DFT-r2SCAN run on Li4UO5 (space group I4/m) finished: volume = 9.9 Å³/atom